## Ti2Re [P-3m1]
PBEsol results
superconducting coherence length in the clean limit: 791 nm
electron–phonon coupling constant times mean square phonon energy: 244 meV²
intrinsic London penetration depth: 51 nm
logarithmic average phonon frequency ω_log: 20.7 meV

## K-Hg compound K₂Hg₇ [P-3m1]
PBEsol results
superconducting coherence length in the clean limit: 499 nm
electron–phonon coupling constant times mean square phonon energy: 20 meV²
Fermi-surface variation of the superconducting energy gap Δ: 67 %
intrinsic London penetration depth: 59 nm
logarithmic average phonon frequency ω_log: 3.7 meV

## C15 RbBi₂
PBEsol results
superconducting coherence length in the clean limit: 224 nm
electron–phonon coupling constant times mean square phonon energy: 36 meV²
Fermi-surface variation of the superconducting energy gap Δ: 47 %
intrinsic London penetration depth: 44 nm
logarithmic average phonon frequency ω_log: 5.8 meV

## Ti3Nb3HgIn [P4mm]
PBEsol results
superconducting coherence length in the clean limit: 739 nm
electron–phonon coupling constant times mean square phonon energy: 167 meV²
intrinsic London penetration depth: 65 nm
logarithmic average phonon frequency ω_log: 16.4 meV

## Th2CN [R-3m]
PBEsol results
superconducting coherence length in the clean limit: 265 nm
electron–phonon coupling constant times mean square phonon energy: 516 meV²
Fermi-surface variation of the superconducting energy gap Δ: 37 %
intrinsic London penetration depth: 52 nm
logarithmic average phonon frequency ω_log: 26.4 meV

## Ti₂ZnN MAX phase
PBEsol results
superconducting coherence length in the clean limit: 835 nm
electron–phonon coupling constant times mean square phonon energy: 442 meV²
intrinsic London penetration depth: 64 nm
logarithmic average phonon frequency ω_log: 21.6 meV

## L10 TiGa
PBEsol results
superconducting coherence length in the clean limit: 4571 nm
electron–phonon coupling constant times mean square phonon energy: 193 meV²
intrinsic London penetration depth: 46 nm
logarithmic average phonon frequency ω_log: 20.2 meV

## Hg-Tl compound Hg₃Tl [Pm-3m]
PBEsol results
superconducting coherence length in the clean limit: 336 nm
electron–phonon coupling constant times mean square phonon energy: 21 meV²
Fermi-surface variation of the superconducting energy gap Δ: 20 %
intrinsic London penetration depth: 39 nm
logarithmic average phonon frequency ω_log: 3.2 meV

## ThGeSe [I4/mmm]
PBEsol results
superconducting coherence length in the clean limit: 5188 nm
electron–phonon coupling constant times mean square phonon energy: 59 meV²
intrinsic London penetration depth: 58 nm
logarithmic average phonon frequency ω_log: 9.9 meV

## lead antimonide Pb₃Sb₂ [R-3m]
PBEsol results
superconducting coherence length in the clean limit: 500 nm
electron–phonon coupling constant times mean square phonon energy: 29 meV²
Fermi-surface variation of the superconducting energy gap Δ: 57 %
intrinsic London penetration depth: 84 nm
logarithmic average phonon frequency ω_log: 4.1 meV

## palladium hydride [Fm-3m]
PBEsol results
superconducting coherence length in the clean limit: 8 nm
electron–phonon coupling constant times mean square phonon energy: 1747 meV²
Fermi-surface variation of the superconducting energy gap Δ: 36 %
intrinsic London penetration depth: 49 nm
logarithmic average phonon frequency ω_log: 23.0 meV

## ZrP [Fm-3m]
PBEsol results
superconducting coherence length in the clean limit: 176 nm
electron–phonon coupling constant times mean square phonon energy: 324 meV²
Fermi-surface variation of the superconducting energy gap Δ: 62 %
intrinsic London penetration depth: 38 nm
logarithmic average phonon frequency ω_log: 17.9 meV

## Ba-Cd compound Ba₂Cd [I4/mmm]
PBEsol results
superconducting coherence length in the clean limit: 1707 nm
electron–phonon coupling constant times mean square phonon energy: 25 meV²
intrinsic London penetration depth: 68 nm
logarithmic average phonon frequency ω_log: 6.7 meV

## Th-Ag compound Th₂Ag [I4/mcm]
PBEsol results
superconducting coherence length in the clean limit: 86 nm
electron–phonon coupling constant times mean square phonon energy: 60 meV²
Fermi-surface variation of the superconducting energy gap Δ: 24 %
intrinsic London penetration depth: 63 nm
logarithmic average phonon frequency ω_log: 7.8 meV

## milotaite (PdSbSe)
PBEsol results
superconducting coherence length in the clean limit: 2942 nm
electron–phonon coupling constant times mean square phonon energy: 96 meV²
intrinsic London penetration depth: 72 nm
logarithmic average phonon frequency ω_log: 13.3 meV

## NaCl-type zirconium monoarsenide
PBEsol results
superconducting coherence length in the clean limit: 104 nm
electron–phonon coupling constant times mean square phonon energy: 192 meV²
Fermi-surface variation of the superconducting energy gap Δ: 71 %
intrinsic London penetration depth: 43 nm
logarithmic average phonon frequency ω_log: 13.2 meV

## niobium technetium hydride Nb₃TcH₈ [Pm-3m]
PBEsol results
superconducting coherence length in the clean limit: 657 nm
electron–phonon coupling constant times mean square phonon energy: 1393 meV²
Fermi-surface variation of the superconducting energy gap Δ: 58 %
intrinsic London penetration depth: 46 nm
logarithmic average phonon frequency ω_log: 24.7 meV

## Ac-Sn compound Ac₃Sn [Pm-3m]
PBEsol results
superconducting coherence length in the clean limit: 130 nm
electron–phonon coupling constant times mean square phonon energy: 51 meV²
Fermi-surface variation of the superconducting energy gap Δ: 24 %
intrinsic London penetration depth: 59 nm
logarithmic average phonon frequency ω_log: 7.5 meV

## Li-Pb compound Li₃Pb [Fm-3m]
PBEsol results
superconducting coherence length in the clean limit: 1638 nm
electron–phonon coupling constant times mean square phonon energy: 249 meV²
intrinsic London penetration depth: 41 nm
logarithmic average phonon frequency ω_log: 11.9 meV

## Li-Pd-In compound Li₂PdIn [F-43m]
PBEsol results
superconducting coherence length in the clean limit: 8995 nm
electron–phonon coupling constant times mean square phonon energy: 162 meV²
intrinsic London penetration depth: 32 nm
logarithmic average phonon frequency ω_log: 11.6 meV

## rock-salt hafnium nitride [Fm-3m]
PBEsol results
superconducting coherence length in the clean limit: 122 nm
electron–phonon coupling constant times mean square phonon energy: 1095 meV²
Fermi-surface variation of the superconducting energy gap Δ: 44 %
intrinsic London penetration depth: 28 nm
logarithmic average phonon frequency ω_log: 25.7 meV

## La₂CCl [R-3m]
PBEsol results
superconducting coherence length in the clean limit: 2033 nm
electron–phonon coupling constant times mean square phonon energy: 233 meV²
intrinsic London penetration depth: 64 nm
logarithmic average phonon frequency ω_log: 17.6 meV

## Y-Ag-In compound YAg₂In [Fm-3m]
PBEsol results
superconducting coherence length in the clean limit: 4928 nm
electron–phonon coupling constant times mean square phonon energy: 49 meV²
intrinsic London penetration depth: 48 nm
logarithmic average phonon frequency ω_log: 8.1 meV

## NaPd3H2 [Cmmm]
PBEsol results
superconducting coherence length in the clean limit: 216 nm
electron–phonon coupling constant times mean square phonon energy: 1525 meV²
Fermi-surface variation of the superconducting energy gap Δ: 125 %
intrinsic London penetration depth: 53 nm
logarithmic average phonon frequency ω_log: 33.9 meV